A Si atom (bonded to 3 O at 1.62 to 1.64 Å and 1 Si at 2.41 Å; 0.2 Å into the Si from the interface) in a stack of SiO2 on (001) silicon (model 2) was studied in DFT-HSE06 (remark: one small model of the interface), where its intrinsic-atomic-orbital (IAO) charge of Si (ground state) equals 1.45 e.